## Br$_{6}$Li$_{2}$Te (space group R$\bar{3}$)
HSE06+D3 results
density: 4.029 g/cm³
mean distance to the nearest neighbour: 2.710 Å
lattice constant a: 6.763 Å
lattice constant c: 19.38 Å
mean distance from Li to its 6 nearest neighbours: 2.736 Å